{"formula": "TiNbCo8Cu2", "sg": "Cm, monoclinic", "case": "Pd-for-Cu substitution (next to 12 Co, 3 Cu and 1 Nb), 1 out of 6", "xc": "r²SCAN+rVV10", "remark": "doubtful", "average DOS within approximately ±0.4 eV of the Fermi level [states/eV per atom]": 0.976, "spin polarisation near the Fermi level [%]": -45.10, "total magnetization of the cell [μ_B]": 35.74, "maximum atom-resolved spin moment [μ_B]": 1.979}
{"formula": "Ta3Nb3Ga2N2", "sg": "Cm, monoclinic", "xc": "DFT (LDA)", "average DOS within approximately ±0.4 eV of the Fermi level [states/eV per atom]": 0.443}
{"formula": "VNi2Al", "sg": "Fm-3m", "case": "Hg substituting for Al, 1 in 8", "xc": "r²SCAN+SOC", "average DOS within approximately ±0.4 eV of the Fermi level [states/eV per atom]": 0.905}
{"formula": "Ba2Ir3O9", "sg": "I23, cubic", "case": "Sb-for-Ir substitution, 1 out of 6", "xc": "DFT-PBEsol", "average DOS within approximately ±0.4 eV of the Fermi level [states/eV per atom]": 0.482}
{"formula": "WAl4", "sg": "Cm, monoclinic", "case": "Mo-for-W substitution (10-fold site), 1 out of 6", "xc": "r²SCAN+SOC", "average DOS within approximately ±0.4 eV of the Fermi level [states/eV per atom]": 0.302}
{"formula": "TaMoS4", "sg": "R3m, rhombohedral", "xc": "r²SCAN+D3(BJ)-ATM+SOC", "average DOS within approximately ±0.4 eV of the Fermi level [states/eV per atom]": 0.321}
{"formula": "L12 NbRu3", "sg": "Pm-3m", "case": "La substituting for Nb, 1 in 8", "xc": "r²SCAN+SOC", "average DOS within approximately ±0.4 eV of the Fermi level [states/eV per atom]": 1.091}
{"formula": "PtIn2", "sg": "Fm-3m", "case": "Na substituting for Pt, 1 in 8", "xc": "DFT (LDA)", "average DOS within approximately ±0.4 eV of the Fermi level [states/eV per atom]": 0.414}